Computed values

At the r2SCAN level, Y4PdPS2 (P2/m) shows a reflectance (450 nm) of 34 %, a reflectance (550 nm) of 35 %, a reflectance (633 nm) of 28 % and a reflectance (650 nm) of 26 %.

According to r2SCAN, BaAg2In2 (I4/mmm) has a reflectance (450 nm) of 55 %, a reflectance (550 nm) of 59 %, a reflectance (633 nm) of 64 % and a reflectance (650 nm) of 66 %.